First-principles data

With r2SCAN meta-GGA, we obtain for MgVO3 (Cmcm, orthorhombic) (+1.6% biaxial strain in the (100) plane) a largest atomic spin magnetic moment of 1.032 μ_B, a strain energy of 5.641 meV per atom and a mean in-plane stress (negative in compression) of 4.282 GPa.
With r2SCAN meta-GGA, we obtain for Li2InScSSe3 (P1) a calculated E_g (direct) of 2.830 eV.
With PET-OMat-S (machine-learned potential), we obtain for BaCoRh4P2 (Immm, orthorhombic) a minimum optical phonon frequency ω_min at the Γ point (imaginary modes negative) of 68.73 cm^-1.
Calculations on BaMg2Au2 (I4/mmm, tetragonal) with DFT-LDA yield a ΔE_f of -0.61 eV/atom.
Calculations on InAl4P4As (Imm2, orthorhombic) with B1WC yield a calculated E_g (direct) of 2.062 eV.
With GGA-PBEsol, we obtain for Pb3TaTi2O9 (P-3m1) a density of states within about 0.4 eV of the Fermi energy of 0.248 states/eV per atom.
With GGA-PBEsol, we obtain for La6GdSe8 (Fm-3m) (-2.4% biaxial strain in the (001) plane) an atomic volume of 27.5 A^3/atom.
Calculations on CaLiGe (P6_3/mmc, hexagonal) with r2SCAN meta-GGA (remark: doubtful) yield a density of states within about 0.2 eV of the Fermi energy of 0.501 states/eV per atom.
Calculations on C12H16CdN2O8 (C2/m) (at 3 GPa) with r²SCAN+D3(BJ)-ATM (remark: doubtful) yield a hole effective mass m_h* harmonically averaged over directions of 2.902 m_e.
With HSE06+D3, we obtain for carbon dioxide (Pnma, orthorhombic) (at 1.5 GPa) a maximum first-shell bond length around carbon of 1.162 Å and a volumetric strain of -12.92 %.
Calculations on Na2MnI6 (Fm-3m, cubic) with MS1 yield a ΔE_f of -0.77 eV/atom.
Calculations on cubic perovskite potassium nickel trifluoride (+1.5% biaxial strain in the (001) plane) with r2SCAN meta-GGA yield an atomic volume of 13.0 A^3/atom.
Calculations on GaAlSe3 (Cmc2_1, orthorhombic) (+2% uniaxial strain along [001]) with r²SCAN+D3(BJ) yield a strain energy of 3.431 meV per atom and a uniaxial normal stress (compression negative) of 2.434 GPa.
Calculations on PbGe2Si5 (Pmm2) with PBE0 yield a calculated E_g (direct) of 1.365 eV.
With GGA-PBEsol, we obtain for Ni2GaS3 (Cc, monoclinic) a ΔE_f of -0.50 eV/atom.
Calculations on Hg2SnSiP4 (Aem2) with mTASK (remark: doubtful) yield a hole effective mass m_h* harmonically averaged over directions of 0.215 m_e.